{"formula": "Sn8SSe4Te3", "sg": "Pm, no. 6", "xc": "r2SCAN+rVV10", "V/N [Å^3/atom]": 29.0}
{"formula": "Pb3SiC2", "sg": "P3m1", "case": "at 0.5 GPa", "xc": "MACE-MPA-0 (machine-learned potential)", "V/N [Å^3/atom]": 20.8}
{"formula": "InGe2SbTe5", "sg": "P3m1, no. 156", "xc": "r2SCAN+rVV10", "V/N [Å^3/atom]": 29.5}
{"formula": "tin silicide SnSi2", "sg": "P3m1, no. 156", "case": "(0001) biaxial strain, ε = -1.2%", "xc": "DFT (PBE)", "V/N [Å^3/atom]": 24.6}